Relaxed structures from a DFT study of a C dangling bond (backed by three Si) near the interface of SiO2 on the polar faces of 4H-SiC

They can include metastable forms and reference structures, such as a clean host or a free molecule. Learned potentials proposed many of the starting structures, and made any amorphous part.

A reaction's end (C91H8O63Si120, charge +1, net moment 1 μB), relaxed in r2SCAN:
282
Lattice="11.0972 0 0 -0.4268 11.089 0 -0.8096 0.6209 25.9901" pbc="T T T"
C 4.058 4.634 0.497
C 4.929 1.633 0.639
C 3.17 7.624 0.618
C 7.96 1.041 0.722
C 1.884 2.382 0.749
C 0.967 5.297 0.712
C 6.158 6.861 0.691
C 8.276 9.026 0.692
C 2.316 10.56 0.747
C 10.85 0.11 0.753
C 10.011 3.049 0.774
C 7.03 3.887 0.768
C 9.185 6.062 0.798
C 0.183 8.288 0.792
C 5.302 9.815 0.773
Si 3.623 2.899 1.224
Si 2.753 5.856 1.161
Si 6.59 2.174 1.338
Si 5.734 5.13 1.284
Si 7.85 7.325 1.343
Si 4.875 8.085 1.322
Si 1.896 8.82 1.332
Si 7.03 10.321 1.258
Si 1.457 0.66 1.368
Si 0.6 3.576 1.374
Si 8.734 4.314 1.379
Si -0.226 6.59 1.428
Si 9.98 9.501 1.367
Si 4.03 11.043 1.351
Si 9.631 1.363 1.485
C 2.748 5.841 3.118
C 6.594 2.148 3.226
C 3.619 2.896 3.155
C 5.727 5.109 3.187
C 7.876 7.316 3.225
C 4.878 8.07 3.208
C 1.905 8.804 3.223
C 7.034 10.31 3.182
C 4.034 11.034 3.233
C 1.468 0.667 3.251
C 9.601 1.386 3.322
C 0.617 3.607 3.254
C 8.734 4.355 3.253
C -0.222 6.57 3.279
C 10 9.519 3.251
Si 3.183 1.178 3.849
Si 5.307 3.386 3.835
Si 2.339 4.125 3.814
Si 7.436 5.593 3.848
Si 4.447 6.34 3.817
Si 1.497 7.073 3.845
Si 6.589 8.571 3.829
Si 6.168 0.428 3.854
Si 0.209 1.894 3.914
Si 8.296 2.631 3.883
Si 10.443 4.843 3.885
Si 9.58 7.805 3.883
Si 3.605 9.307 3.858
Si 0.618 10.026 3.873
Si 8.724 10.751 3.891
C 6.17 0.415 5.748
C 5.313 3.378 5.738
C 2.343 4.123 5.729
C 7.442 5.594 5.741
C 4.453 6.341 5.723
C 1.493 7.072 5.742
C 6.59 8.564 5.73
C 3.184 1.171 5.754
C 0.201 1.896 5.79
C 8.297 2.63 5.765
C 10.443 4.848 5.764
C 9.585 7.806 5.765
C 3.607 9.302 5.754
C 0.622 10.028 5.769
C 8.724 10.753 5.774
Si 1.483 0.666 6.401
Si 9.58 1.394 6.385
Si 6.586 2.135 6.376
Si 3.613 2.89 6.384
Si 0.64 3.626 6.38
Si 8.728 4.359 6.371
Si 5.73 5.108 6.359
Si 2.763 5.841 6.38
Si -0.215 6.576 6.37
Si 7.866 7.325 6.362
Si 4.885 8.064 6.369
Si 1.908 8.796 6.388
Si 10.012 9.53 6.398
Si 7.016 10.275 6.394
Si 4.038 11.024 6.388
C 8.73 4.358 8.248
C 5.726 5.112 8.243
C -0.212 6.583 8.247
C 7.862 7.333 8.238
C 1.479 0.671 8.291
C 9.576 1.392 8.258
C 6.581 2.127 8.259
C 3.613 2.886 8.284
C 0.644 3.629 8.259
C 2.759 5.843 8.279
C 4.886 8.065 8.265
C 1.907 8.798 8.279
C 10.011 9.536 8.282
C 7.014 10.28 8.286
C 4.034 11.021 8.286
Si 6.993 3.857 8.843
Si 9.164 6.114 8.832
Si 7.875 0.917 8.921
Si 4.883 1.651 8.944
Si 1.911 2.401 8.93
Si 10.04 3.106 8.857
Si 4.035 4.608 8.922
Si 1.054 5.346 8.917
Si 6.165 6.831 8.894
Si 3.19 7.566 8.921
Si 0.199 8.301 8.907
Si 8.298 9.046 8.909
Si 5.31 9.783 8.926
Si 2.333 10.522 8.921
Si -0.662 11.266 8.914
C 10.051 3.096 10.719
C 6.983 3.85 10.693
C 9.161 6.122 10.681
C 7.877 0.924 10.831
C 1.907 2.412 10.835
C 4.037 4.611 10.829
C 1.051 5.345 10.825
C 6.165 6.831 10.79
C 3.192 7.569 10.827
C 0.193 8.297 10.796
C 8.295 9.047 10.803
C 5.309 9.785 10.83
C 2.326 10.526 10.808
C -0.669 11.277 10.804
C 4.879 1.652 10.872
Si 8.727 4.36 11.115
Si 1.47 0.679 11.422
Si 5.768 5.096 11.403
Si -0.26 6.564 11.412
Si 7.879 7.303 11.403
Si 1.894 8.803 11.433
Si 10.011 9.546 11.411
Si 9.584 1.428 11.469
Si 6.603 2.167 11.464
Si 3.599 2.905 11.513
Si 0.602 3.626 11.471
Si 2.762 5.847 11.469
Si 4.899 8.063 11.477
Si 7.018 10.282 11.454
Si 4.019 11.001 11.491
C 8.741 4.336 12.839
C 1.477 0.679 13.276
C 5.816 5.08 13.281
C -0.286 6.535 13.312
C 7.901 7.271 13.297
C 1.877 8.797 13.305
C 10.016 9.56 13.278
C 7.02 10.28 13.339
C 9.584 1.453 13.442
C 6.619 2.177 13.395
C 0.565 3.627 13.42
C 2.783 5.86 13.372
C 4.919 8.055 13.416
C 4.019 10.98 13.409
C 3.583 2.922 13.472
Si 7.635 5.439 13.818
Si 8.353 2.881 13.902
Si 10.194 4.795 13.872
Si 4.554 6.3 13.942
Si 1.419 7.075 13.915
Si 9.594 7.818 13.868
Si 0.617 10.048 13.904
Si 8.727 10.779 13.949
Si 6.166 0.428 13.982
Si 3.163 1.149 13.978
Si 0.226 1.876 14.011
Si 5.346 3.414 13.981
Si 6.661 8.529 13.983
Si 2.245 4.198 14.062
Si 3.554 9.217 14.051
C 8.716 4.41 15.166
H 1.257 7.149 15.361
O 9.536 7.952 15.497
O 0.67 10.217 15.548
O 6.051 0.433 15.594
O 2.959 1.029 15.607
O 5.511 3.626 15.609
O 4.793 6.164 15.568
O 6.988 8.567 15.613
O 8.733 10.523 15.579
O 0.433 1.665 15.668
O 1.987 4.483 15.674
O 3.324 8.94 15.663
Si 1.533 0.549 16.242
Si 8.485 9.013 16.155
H 8.694 4.451 16.251
Si 5.184 4.914 16.542
H 10.401 1.76 17.115
Si 2.393 5.132 17.117
O 2.438 6.748 17.105
Si 3.077 8.244 17.129
Si 6.219 0.745 17.16
O 7.445 1.785 17.314
O 3.874 4.565 17.421
O 6.274 5.284 17.668
O 8.754 8.966 17.72
O 4.881 1.449 17.759
O 4.542 8.176 17.793
O 1.225 11.51 17.84
O 6.083 10.401 17.872
O 10.008 1.524 17.966
O 2.088 9.109 18.074
O 1.493 4.576 18.339
Si 8.598 2.156 18.389
O 8.722 3.778 18.513
Si 5.578 9.064 18.646
O 8.95 6.484 18.7
Si 8.389 7.987 18.952
Si 1.475 10.327 18.952
O 6.777 8.062 19.056
Si 4.556 2.213 19.158
O 2.992 2.599 19.288
Si 5.885 5.038 19.267
O 5.491 3.481 19.418
Si 8.704 5.078 19.484
O 0.056 10.02 19.649
Si 1.88 3.697 19.663
H 4.833 5.931 19.74
O 8.143 1.459 19.779
O 4.847 9.553 19.986
O 7.233 5.23 20.144
O 0.527 2.988 20.208
O 2.499 10.668 20.181
O 4.966 1.162 20.307
O 9.046 8.586 20.288
O 9.807 4.87 20.64
Si 4.053 10.762 20.679
Si 10.085 9.7 20.818
O 2.431 4.651 20.884
Si 8.66 1.172 21.277
Si -0.52 3.602 21.296
O 9.245 10.993 21.31
O 9.512 2.481 21.732
O 1.052 6.707 21.75
O -0.23 9.041 22.079
O 7.346 0.932 22.216
Si 1.645 5.253 22.173
O 4.514 10.66 22.232
O 0.401 4.227 22.501
Si 0.194 7.648 22.748
Si 5.618 11.52 23.065
O 9.963 6.805 23.195
O 2.524 5.519 23.511
O 5.22 1.567 23.836
O 1.137 7.921 24.046
O 8.827 4.465 24.095
O 4.108 3.702 24.22
O 9.765 2.034 24.313
O 5.082 5.988 24.308
O 3.938 8.182 24.263
O 6.684 8.241 24.275
O 2.392 10.119 24.329
O 8.709 10.373 24.327
O 6.157 10.65 24.308
O -0.001 11.235 24.325
O 2.615 1.589 24.362
Si 9.589 5.88 24.454
Si 3.677 5.179 24.596
Si 4.071 2.205 24.74
Si 5.322 7.512 24.808
Si 2.441 8.562 24.753
Si 7.316 9.67 24.825
Si 1.499 11.32 24.891
Si 9.632 11.625 24.874
Si 8.796 3.123 25.034
O 7.444 2.139 25.32
O -0.098 5.674 25.281
O 8.555 6.769 25.351
H 0.992 3.014 25.644
H 6.251 4.495 25.663
H -0.645 8.861 25.687
H 4.46 10.446 25.67

A reaction's end (C91H8O63Si120, charge +1, net moment 1 μB), relaxed in r2SCAN:
282
Lattice="11.0972 0 0 -0.4268 11.089 0 -0.8096 0.6209 25.9901" pbc="T T T"
C 4.049 4.636 0.496
C 4.867 1.618 0.612
C 3.171 7.626 0.618
C 10.891 0.069 0.734
C 7.964 1.072 0.684
C 1.871 2.376 0.744
C 0.967 5.3 0.715
C 6.152 6.873 0.696
C 8.271 9.042 0.7
C 2.317 10.543 0.732
C 10.021 3.033 0.775
C 9.177 6.067 0.79
C 0.18 8.272 0.792
C 5.311 9.83 0.775
C 6.996 3.886 0.914
Si 3.593 2.912 1.227
Si 2.747 5.857 1.166
Si 5.708 5.155 1.289
Si 4.872 8.089 1.33
Si 1.891 8.805 1.335
Si 7.025 10.297 1.31
Si 1.489 0.648 1.371
Si 6.417 2.211 1.355
Si 0.611 3.586 1.381
Si 8.736 4.322 1.375
Si -0.23 6.576 1.431
Si 7.846 7.321 1.35
Si 9.989 9.474 1.376
Si 4.014 11.025 1.355
Si 9.795 1.327 1.488
H 8.12 1.863 1.458
C 2.743 5.843 3.119
C 1.467 0.663 3.247
C 6.569 2.14 3.226
C 3.61 2.898 3.153
C 5.716 5.116 3.198
C 7.871 7.317 3.228
C 4.872 8.075 3.211
C 1.899 8.801 3.222
C 7.03 10.314 3.198
C 4.024 11.031 3.23
C 9.604 1.375 3.303
C 0.615 3.606 3.254
C 8.732 4.355 3.252
C -0.227 6.567 3.281
C 9.998 9.515 3.251
Si 2.335 4.129 3.824
Si 4.436 6.346 3.829
Si 6.584 8.561 3.844
Si 6.153 0.417 3.87
Si 3.18 1.177 3.858
Si 0.217 1.895 3.924
Si 8.293 2.633 3.881
Si 5.291 3.395 3.852
Si 10.445 4.843 3.893
Si 7.43 5.594 3.855
Si 1.49 7.07 3.852
Si 9.578 7.798 3.891
Si 3.597 9.302 3.867
Si 0.618 10.02 3.881
Si 8.729 10.74 3.903
C 5.307 3.379 5.742
C 2.338 4.124 5.73
C 7.438 5.593 5.741
C 4.448 6.344 5.727
C 1.488 7.072 5.743
C 6.586 8.563 5.735
C 6.163 0.414 5.752
C 3.179 1.172 5.755
C 0.196 1.894 5.789
C 8.292 2.625 5.755
C 10.438 4.846 5.765
C 9.581 7.805 5.767
C 3.602 9.303 5.756
C 0.618 10.028 5.77
C 8.721 10.753 5.774
Si 1.478 0.665 6.409
Si 9.575 1.392 6.39
Si 6.58 2.135 6.382
Si 3.606 2.892 6.393
Si 0.636 3.628 6.387
Si 8.723 4.359 6.375
Si 5.724 5.112 6.367
Si 2.757 5.844 6.389
Si -0.22 6.577 6.377
Si 7.861 7.325 6.37
Si 4.879 8.066 6.379
Si 1.903 8.796 6.395
Si 10.008 9.529 6.405
Si 7.011 10.275 6.402
Si 4.029 11.024 6.398
C 8.727 4.356 8.246
C 5.723 5.112 8.245
C -0.216 6.582 8.248
C 7.859 7.332 8.24
C 1.476 0.671 8.292
C 9.573 1.392 8.257
C 6.579 2.128 8.259
C 3.61 2.886 8.286
C 0.641 3.628 8.259
C 2.755 5.842 8.281
C 4.883 8.065 8.268
C 1.903 8.797 8.28
C 10.008 9.536 8.283
C 7.011 10.28 8.287
C 4.031 11.021 8.288
Si 6.989 3.859 8.845
Si 9.159 6.114 8.835
Si 7.871 0.919 8.924
Si 4.879 1.653 8.947
Si 1.906 2.402 8.933
Si 10.036 3.107 8.859
Si 4.03 4.61 8.926
Si 1.049 5.347 8.92
Si 6.161 6.832 8.898
Si 3.185 7.567 8.926
Si 0.195 8.301 8.911
Si 8.294 9.046 8.913
Si 5.305 9.785 8.931
Si 2.328 10.523 8.925
Si -0.667 11.267 8.916
C 10.048 3.097 10.717
C 6.982 3.85 10.694
C 9.159 6.12 10.681
C 7.876 0.924 10.831
C 1.905 2.411 10.835
C 4.035 4.611 10.83
C 1.049 5.344 10.826
C 6.163 6.831 10.792
C 3.19 7.569 10.828
C 0.19 8.297 10.798
C 8.293 9.047 10.804
C 5.307 9.785 10.831
C 2.324 10.526 10.809
C -0.671 11.276 10.805
C 4.878 1.652 10.872
Si 8.729 4.356 11.117
Si 1.47 0.677 11.422
Si 5.769 5.094 11.403
Si -0.261 6.563 11.412
Si 7.879 7.3 11.403
Si 1.894 8.801 11.433
Si 10.011 9.545 11.41
Si 9.584 1.428 11.465
Si 6.603 2.165 11.463
Si 3.599 2.903 11.511
Si 0.601 3.624 11.47
Si 2.762 5.845 11.468
Si 4.899 8.062 11.477
Si 7.018 10.281 11.453
Si 4.019 10.999 11.49
C 8.737 4.341 12.84
C 1.475 0.679 13.277
C 5.813 5.082 13.282
C -0.288 6.536 13.312
C 7.898 7.273 13.298
C 1.876 8.798 13.306
C 10.015 9.561 13.278
C 7.019 10.282 13.34
C 9.583 1.455 13.441
C 6.618 2.178 13.393
C 0.563 3.628 13.421
C 2.781 5.861 13.372
C 4.917 8.056 13.418
C 4.018 10.982 13.41
C 3.581 2.922 13.471
Si 7.634 5.44 13.816
Si 8.353 2.881 13.898
Si 10.193 4.795 13.869
Si 4.553 6.3 13.939
Si 1.418 7.075 13.913
Si 9.594 7.818 13.866
Si 0.616 10.048 13.903
Si 8.727 10.781 13.945
Si 6.167 0.43 13.978
Si 3.163 1.149 13.974
Si 0.225 1.876 14.008
Si 5.346 3.413 13.977
Si 6.66 8.529 13.981
Si 3.554 9.218 14.047
Si 2.246 4.197 14.058
C 8.716 4.409 15.165
H 1.257 7.148 15.36
O 9.537 7.953 15.496
O 0.673 10.217 15.549
O 6.054 0.438 15.594
O 2.961 1.032 15.606
O 5.509 3.623 15.608
O 4.792 6.163 15.569
O 6.988 8.571 15.614
O 8.733 10.528 15.577
O 0.431 1.664 15.668
O 1.996 4.479 15.675
O 3.326 8.944 15.663
Si 8.487 9.017 16.149
Si 1.536 0.551 16.237
H 8.696 4.45 16.251
Si 5.187 4.913 16.537
H 10.405 1.75 17.105
Si 2.401 5.132 17.113
O 2.443 6.749 17.109
Si 3.082 8.245 17.124
Si 6.225 0.748 17.156
O 7.448 1.791 17.321
O 3.882 4.568 17.427
O 6.281 5.279 17.664
O 8.76 8.973 17.716
O 4.888 1.448 17.769
O 4.546 8.178 17.793
O 1.234 11.513 17.838
O 6.091 10.405 17.873
O 10.016 1.53 17.964
O 2.095 9.107 18.078
O 1.503 4.579 18.341
Si 8.608 2.164 18.384
O 8.735 3.785 18.515
Si 5.586 9.065 18.638
O 8.964 6.493 18.706
Si 8.397 7.996 18.947
Si 1.485 10.331 18.946
O 6.785 8.064 19.053
Si 4.567 2.215 19.163
O 3.003 2.6 19.3
Si 5.892 5.04 19.261
O 5.501 3.483 19.428
Si 8.712 5.086 19.482
Si 1.892 3.702 19.662
H 4.841 5.934 19.737
O 0.066 10.031 19.651
O 8.159 1.475 19.783
O 4.861 9.553 19.986
O 7.24 5.236 20.141
O 0.539 2.996 20.214
O 2.51 10.668 20.181
O 4.975 1.165 20.319
O 9.049 8.601 20.286
O 9.812 4.877 20.645
Si 4.064 10.76 20.674
Si 10.092 9.71 20.813
O 2.442 4.658 20.886
Si 8.676 1.186 21.276
Si -0.508 3.614 21.296
O 9.257 11.003 21.32
O 9.531 2.49 21.746
O 1.063 6.717 21.749
O -0.224 9.051 22.078
O 7.361 0.947 22.221
Si 1.659 5.264 22.171
O 4.533 10.651 22.232
O 0.413 4.24 22.506
Si 0.197 7.656 22.74
Si 5.629 11.525 23.053
O 9.966 6.812 23.185
O 2.544 5.541 23.507
O 5.22 1.566 23.83
O 8.828 4.481 24.101
O 1.127 7.921 24.052
O 4.086 3.699 24.207
O 2.606 1.575 24.333
O 9.677 1.996 24.323
O 5.109 5.967 24.346
O 3.931 8.154 24.261
O 6.667 8.255 24.278
O 2.4 10.107 24.322
O 8.724 10.336 24.332
O 6.184 10.691 24.322
O 0.001 11.248 24.296
Si 9.596 5.901 24.452
Si 3.685 5.18 24.598
Si 4.054 2.202 24.707
Si 5.321 7.504 24.817
Si 2.439 8.549 24.752
Si 7.312 9.669 24.829
Si 1.5 11.307 24.873
Si 9.635 11.598 24.855
Si 8.788 3.151 25.034
O -0.098 5.661 25.278
O 8.561 6.794 25.34
O 7.362 2.265 25.372
H 0.985 3.012 25.638
H -0.651 8.845 25.687
H 4.481 10.454 25.672

A reaction's end (C91H8O63Si120, charge +1, net moment 1 μB), relaxed in HSE06:
282
Lattice="11.0972 0 0 -0.4268 11.089 0 -0.8096 0.6209 25.9901" pbc="T T T"
C 4.056 4.634 0.51
C 3.166 7.625 0.633
C 7.963 1.049 0.736
C 4.933 1.634 0.655
C 0.965 5.298 0.724
C 6.154 6.863 0.709
C 8.272 9.032 0.709
C 10.85 0.114 0.776
C 1.885 2.382 0.769
C 10.012 3.051 0.799
C 7.029 3.89 0.786
C 9.185 6.066 0.806
C 0.182 8.291 0.812
C 5.303 9.818 0.788
C 2.317 10.562 0.768
Si 3.626 2.899 1.238
Si 2.75 5.855 1.175
Si 5.732 5.131 1.297
Si 4.873 8.088 1.336
Si 1.895 8.822 1.349
Si 7.031 10.329 1.275
Si 1.457 0.663 1.388
Si 6.592 2.176 1.357
Si 0.602 3.578 1.393
Si 8.734 4.319 1.396
Si -0.227 6.59 1.443
Si 7.85 7.326 1.353
Si 9.978 9.503 1.383
Si 4.032 11.045 1.367
Si 9.632 1.366 1.506
C 2.749 5.842 3.128
C 6.594 2.15 3.242
C 3.62 2.898 3.167
C 5.726 5.111 3.199
C 7.876 7.318 3.236
C 4.876 8.072 3.22
C 1.905 8.805 3.237
C 7.034 10.313 3.195
C 4.034 11.036 3.246
C 1.468 0.668 3.267
C 9.601 1.388 3.34
C 0.618 3.608 3.27
C 8.734 4.357 3.268
C -0.222 6.571 3.294
C 9.999 9.521 3.264
Si 5.307 3.388 3.845
Si 2.34 4.126 3.824
Si 4.446 6.342 3.825
Si 6.589 8.573 3.836
Si 6.168 0.429 3.865
Si 3.184 1.18 3.86
Si 0.209 1.896 3.926
Si 8.296 2.633 3.893
Si 10.443 4.844 3.895
Si 7.434 5.595 3.856
Si 1.497 7.074 3.854
Si 9.579 7.806 3.891
Si 3.605 9.309 3.868
Si 0.617 10.027 3.884
Si 8.723 10.751 3.903
C 5.313 3.379 5.744
C 2.345 4.124 5.735
C 7.441 5.595 5.746
C 4.453 6.342 5.727
C 1.495 7.072 5.748
C 6.59 8.565 5.734
C 6.17 0.415 5.755
C 3.185 1.172 5.761
C 0.202 1.896 5.798
C 8.296 2.631 5.772
C 10.443 4.848 5.772
C 9.585 7.806 5.771
C 3.608 9.303 5.761
C 0.622 10.028 5.777
C 8.724 10.753 5.782
Si 1.484 0.666 6.405
Si 9.58 1.393 6.387
Si 6.586 2.135 6.379
Si 3.614 2.89 6.388
Si 0.642 3.627 6.382
Si 8.728 4.359 6.373
Si 5.73 5.109 6.36
Si 2.764 5.841 6.384
Si -0.214 6.576 6.372
Si 7.865 7.326 6.362
Si 4.886 8.065 6.371
Si 1.909 8.796 6.391
Si 10.012 9.53 6.401
Si 7.016 10.275 6.398
Si 4.038 11.024 6.392
C 8.731 4.358 8.249
C 5.725 5.113 8.242
C -0.211 6.583 8.245
C 7.861 7.334 8.236
C 1.48 0.671 8.293
C 9.576 1.391 8.258
C 6.58 2.126 8.259
C 3.614 2.886 8.285
C 0.646 3.629 8.259
C 2.76 5.843 8.279
C 4.887 8.065 8.264
C 1.908 8.798 8.279
C 10.011 9.536 8.282
C 7.014 10.28 8.287
C 4.035 11.022 8.287
Si 6.992 3.856 8.836
Si 9.165 6.115 8.825
Si 7.876 0.917 8.92
Si 4.884 1.65 8.944
Si 1.912 2.4 8.928
Si 10.042 3.104 8.852
Si 4.035 4.607 8.921
Si 1.055 5.346 8.915
Si 6.166 6.831 8.89
Si 3.191 7.565 8.919
Si 0.201 8.3 8.904
Si 8.298 9.045 8.906
Si 5.31 9.783 8.925
Si 2.334 10.522 8.919
Si -0.662 11.265 8.912
C 10.054 3.092 10.71
C 6.982 3.848 10.683
C 9.163 6.122 10.67
C 7.878 0.923 10.825
C 1.908 2.411 10.829
C 4.038 4.609 10.822
C 1.052 5.343 10.818
C 6.165 6.831 10.782
C 3.193 7.568 10.82
C 0.194 8.295 10.789
C 8.295 9.046 10.795
C 5.309 9.784 10.825
C 2.328 10.525 10.803
C -0.669 11.276 10.798
C 4.879 1.651 10.868
Si 8.728 4.358 11.093
Si 1.47 0.678 11.412
Si 5.769 5.095 11.392
Si -0.26 6.563 11.401
Si 7.88 7.301 11.391
Si 1.895 8.801 11.423
Si 10.011 9.544 11.399
Si 7.018 10.282 11.445
Si 9.585 1.427 11.462
Si 6.603 2.166 11.457
Si 3.599 2.904 11.507
Si 0.602 3.624 11.464
Si 2.763 5.846 11.459
Si 4.899 8.062 11.47
Si 4.02 11 11.487
C 8.743 4.333 12.814
C 1.476 0.677 13.263
C 5.82 5.08 13.265
C -0.285 6.53 13.296
C 7.902 7.266 13.28
C 1.878 8.795 13.292
C 10.017 9.556 13.262
C 7.02 10.279 13.327
C 9.583 1.451 13.429
C 6.621 2.177 13.381
C 0.564 3.625 13.408
C 2.786 5.858 13.357
C 4.92 8.054 13.404
C 4.019 10.979 13.403
C 3.583 2.922 13.462
Si 10.193 4.792 13.848
Si 7.639 5.435 13.794
Si 9.596 7.814 13.848
Si 8.355 2.881 13.878
Si 4.556 6.298 13.925
Si 1.421 7.072 13.898
Si 0.617 10.046 13.887
Si 8.728 10.773 13.933
Si 6.168 0.429 13.972
Si 3.16 1.147 13.966
Si 0.225 1.872 13.998
Si 5.349 3.416 13.965
Si 2.244 4.198 14.048
Si 6.665 8.525 13.963
Si 3.554 9.214 14.04
C 8.718 4.407 15.131
H 1.259 7.142 15.344
O 4.798 6.16 15.547
O 9.539 7.942 15.474
O 0.668 10.216 15.526
O 6.061 0.445 15.583
O 2.95 1.026 15.591
O 5.515 3.632 15.589
O 6.994 8.559 15.588
O 3.322 8.935 15.65
O 8.736 10.509 15.558
O 0.429 1.658 15.651
O 1.983 4.488 15.656
Si 8.488 9 16.13
Si 1.527 0.543 16.223
H 8.7 4.448 16.216
Si 5.182 4.914 16.523
H 10.399 1.778 17.1
Si 2.393 5.136 17.097
O 2.438 6.75 17.082
Si 3.071 8.245 17.116
Si 6.217 0.75 17.151
O 7.45 1.773 17.322
O 3.871 4.568 17.395
O 4.884 1.464 17.744
O 6.264 5.278 17.655
O 8.75 8.944 17.694
O 4.528 8.188 17.793
O 1.22 11.492 17.82
O 6.061 10.404 17.861
O 10.013 1.547 17.953
O 2.073 9.098 18.059
O 1.501 4.59 18.327
Si 8.602 2.16 18.387
O 8.709 3.782 18.504
Si 5.571 9.07 18.642
O 8.942 6.48 18.708
Si 8.384 7.986 18.939
Si 1.472 10.318 18.939
O 6.774 8.072 19.041
Si 4.546 2.218 19.143
O 2.986 2.607 19.272
Si 5.872 5.038 19.252
O 5.475 3.486 19.413
Si 8.69 5.073 19.483
Si 1.881 3.71 19.65
H 4.822 5.937 19.722
O 0.063 10.018 19.653
O 8.167 1.465 19.781
O 4.856 9.557 19.99
O 7.216 5.228 20.132
O 0.528 3.007 20.189
O 2.505 10.657 20.159
O 4.953 1.163 20.286
O 9.042 8.594 20.266
O 9.782 4.851 20.643
Si 4.053 10.766 20.668
Si 10.086 9.691 20.814
O 2.434 4.657 20.873
Si 8.672 1.167 21.278
Si -0.516 3.598 21.289
O 9.244 10.979 21.31
O 9.541 2.461 21.738
O 1.058 6.7 21.763
O -0.24 9.018 22.071
O 7.351 0.937 22.209
Si 1.653 5.246 22.17
O 4.516 10.681 22.22
O 0.411 4.221 22.486
Si 0.197 7.638 22.758
Si 5.623 11.528 23.06
O 9.975 6.794 23.219
O 2.532 5.496 23.51
O 5.225 1.566 23.844
O 1.144 7.923 24.049
O 8.829 4.465 24.128
O 4.124 3.702 24.243
O 9.757 2.034 24.338
O 5.076 5.995 24.326
O 3.934 8.187 24.285
O 6.679 8.245 24.304
O 6.164 10.652 24.297
O 2.625 1.588 24.383
O 2.384 10.121 24.351
O 8.712 10.377 24.358
O -0.001 11.25 24.351
Si 9.592 5.879 24.481
Si 3.678 5.176 24.607
Si 4.081 2.204 24.755
Si 5.316 7.517 24.829
Si 2.438 8.565 24.769
Si 7.312 9.677 24.84
Si 1.499 11.326 24.913
Si 9.632 11.63 24.9
Si 8.795 3.123 25.063
O -0.101 5.673 25.311
O 7.445 2.144 25.357
O 8.561 6.766 25.373
H 0.993 3.011 25.665
H 6.25 4.497 25.682
H -0.646 8.866 25.708
H 4.466 10.45 25.685
